Computed values

We ran r2SCAN on the Mg–B complex (MgSi–BSi) in quartz (SiO2) (P3_221) (charge -1) (remark: such values missed their lab check) and found that its initial-state O 1s binding-energy shift from the perfect crystal (one atom 3.0 Å from the defect's centre) is -2.78 eV, its initial-state Si 2p binding-energy shift from the perfect crystal (one atom 3.1 Å from the defect's centre) is -0.83 eV, its initial-state O 1s binding-energy shift from the perfect crystal (one atom 3.1 Å from the defect's centre) is -1.18 eV, its initial-state Si 2p binding-energy shift from the perfect crystal (one atom 3.5 Å from the defect's centre) is -0.42 eV, its initial-state O 1s binding-energy shift from the perfect crystal (one atom 3.6 Å from the defect's centre) is -0.82 eV and its initial-state Si 2p binding-energy shift from the perfect crystal (one atom 3.6 Å from the defect's centre) is -0.60 eV.
We ran a mean-field microkinetic model on RPBE//rev-vdW-DF2 (worse than guessing on published processes) on thermal ALD of W on W(110) from W((CH3)3CN)2(N(CH3)2)2, then chd (doses: 10 Pa for 2 s then 100 Pa for 10 s, with 5 s purges, chd: 1,3-cyclohexadiene) (remark: this model missed its lab check; the model has no sink for the precursor's carbon, so any that stays limits growth; no growth of W, with solid WC favoured; that may be false, as this functional puts deposition too far uphill) and found that its net W growth per cycle (200 °C) is 0.00 atoms/nm², its net W growth per cycle (300 °C) is 0.00 atoms/nm² and its net W growth per cycle (400 °C) is 0.00 atoms/nm².
When a Zn atom (bonded to 5 O at 1.99 to 2.21 Å) in amorphous In-Zn oxide (In:Zn = 1:2) (defect-free, quenched sample 7) is calculated with LAK on r2SCAN geometries (remark: such values missed their lab check; a learned potential made the glass), the quadrupole coupling C_Q of ⁶⁷Zn is 12.0 MHz.
We ran B2GP-PLYP-D3(BJ)//ωB97X-D3(BJ) on the gas-phase dissociative ionization e⁻ + SiEt(NMe2) → SiEt + NMe2⁺ (rearranged) + 2 e⁻ (remark: not checked against measurements) and found that its thermochemical threshold energy at 0 K is 9.73 eV.
When Si substituting for Ni at the metastable form of the coincidence interface of NiAl(110) with N-terminated wurtzite AlN(000-1) (one solute atom per 0.93 nm², matched at 8:11 surface cells, rotated by 12.4°, AlN strained by 3.7% and -2.7%) is calculated with PBEsol (remark: not checked against measurements; an idealized interface, with no sites tried inside the AlN; the clean interface may be only metastable), the segregation energy from a substitutional site in bulk NiAl (negative if bound) (most stable site) is -2.57 eV.
We ran RPBE on Hf diffusion along the coincidence-site-lattice interface between Rh(111) and Al-terminated α-Al2O3(0001) (matched at 3:1 surface cells, rotated by 30°, Al2O3 strained by -2.2% and -2.2%) (remark: the same calculation in r2SCAN missed its lab check; an idealized interface; the cell's two interfaces act on each other across the thin layer) and found that its energy of the substitutional Hf above the most stable state of Hf there is 0.00 eV and its energy of the pair of substitutional Hf and a vacancy on Rh sites above the most stable state of Hf there is 0.58 eV.
When a free-standing (-111) film of 6 cation layers cut from monoclinic (P21/c) HfO2 (with 2 H2O taken up on each face, doped with 2 N for O and 1 O vacancy per 44 Å² cell, dopants in the second cation layer) is calculated with r2SCAN+rVV10 (remark: not checked against measurements), the solution energy (taking up NH3 and giving off H2O) is 3.350 eV per N.
We ran rev-vdW-DF2 on MoO2Cl2(ads) on Mo3Si(110) (Si-term., 7.4 CH3/nm² preadsorbed) (1.35 nm² cell) (remark: the surface itself rearranges; the layer rearranges into a higher form than its reference, and a lower one may exist; the layer has a lower arrangement that the search missed) and found that its net Bader charge on the adsorbate is -2.75 e, its work function change on adsorption is 0.44 eV and its highest harmonic wavenumber of the adsorbate is 614 cm-1.
When a 4-layer stack of MoS2 in AbA CaC AcA CaC stacking (sites lettered from the bottom, anions in capitals) is calculated with rev-vdW-DF2 (remark: not checked against measurements; this method probably binds layers somewhat too strongly), the interlayer binding energy (per interface) is 22.73 meV/Å².
We ran rev-vdW-DF2 on the sublimation 1/2 Ti2(thd)2(OiPr)6(s) → TiC20H40O5(g) (molecular crystal, space group P-1, 1 formula unit per primitive cell, hypothetical packing copied from the Hf analogue, an ordered model of a disordered crystal) (remark: this method missed its lab check on differences between like compounds; probably too high, as the crystal has no thermal expansion or disorder; a very soft mode may overstate the entropy and pressure) and found that its sublimation entropy at 298 K and 1 bar is 317 J/(mol K).
When the first transition state in the aqueous oxidation of the Ge-Ge bond of Ge(OH)3-GeH3 (a cluster model of germanium) by H2O2 with HCl (3 further explicit waters, etchant at 1 mol/L, its parts already together, multistep oxidation; at this point: Ge-Cl forms and Ge-Ge breaks) is calculated with B3LYP-D4/C-PCM, the Ge-Ge distance (bond to the leaving group) is 2.578 Å and the magnitude of the imaginary frequency is 51 cm-1.
We ran TASK on r2SCAN geometries on Hf-doped Zn2SnO4 (P4122), 12.5% Hf_Zn, 3.1×10²¹ cm⁻³ (periodic array of neutral dopants, site beside 6 O, at the undoped r2SCAN lattice, site symmetry 1, no spin-orbit coupling) (remark: not checked against measurements; another form is close in energy, and other methods may prefer it; the conduction band edge is ill-defined) and found that its shift on doping of the lowest level into which the conduction band edge splits is -1.124 eV, its spectral weight of the lowest level into which the conduction band edge splits is 57 %, its shift on doping of the second-lowest level into which the conduction band edge splits is 0.965 eV and its spectral weight of the second-lowest level into which the conduction band edge splits is 36 %.
When the Be–Zn complex (Be_i–Zn_Ga) in GaN (in its lowest form at each charge) is calculated with HSE06 (remark: not checked against measurements), the relaxation volume (charge +1, Fermi level at the valence band top) is 6.6 Å³, the relaxation volume (charge +1, Fermi level at the conduction band bottom) is 12.7 Å³, the slope of the formation energy with tensile biaxial strain in the (001) plane (charge +1, Fermi level at the valence band top) is -81 meV/%, the slope of the formation energy with tensile strain under uniaxial stress along [100] (charge +1, Fermi level at the valence band top, minimum over orientations) is -31 meV/% and the slope of the formation energy with tensile strain under uniaxial stress along [100] (charge +1, Fermi level at the valence band top, maximum over orientations) is -21 meV/%.
When MoI4* → MoI3* + I* on Mo(110) precovered with 10.7 O/nm² (1.12 nm² cell) is calculated with harmonic transition-state theory on optB88-vdW//rev-vdW-DF2 (remark: the same calculation in rev-vdW-DF2 missed its lab check on clean surfaces' barriers; the layer rearranges into a higher form than its reference, and a lower one may exist; it may split as it lands; the layer has a lower arrangement that the search missed; the saddle has no imaginary mode on a rigid slab; may be too fast, as any rise to the separated fragments isn't counted), the log10 of the forward rate constant in s⁻¹ (200 °C) is 3.7, the log10 of the forward rate constant in s⁻¹ (300 °C) is 5.3 and the log10 of the forward rate constant in s⁻¹ (400 °C) is 6.4.
We ran r2SCAN+rVV10 on an adsorbed Co monomer on a pseudomorphic Ti double layer on Ta(110) (remark: this method missed its lab check on metal adatoms; functionals disagree on its spin; the added element's arrangement is assumed) and found that its adsorption energy from the free atom (negative if bound) is -4.446 eV.
When a free-standing (110) slab, 0.7 nm thick, of Nb (Im-3m) (3 atomic layers, with 6.4 O atoms/nm² adsorbed in an ordered layer on the top face, 300 K, current along [1-1-1]) is calculated with PBEsol on rescaled r2SCAN geometries (remark: not checked against measurements), the ballistic conductance per width is 8.96 G₀/nm, the ballistic conductance per cross-sectional area is 0.996 ×10¹⁵ S/m², the ratio to the bulk's ballistic conductance per area is 0.519, the ratio to the bulk's conductivity (at the same constant relaxation time) is 0.281 and the ratio to the clean film's ballistic conductance (along the same crystal direction) is 0.653.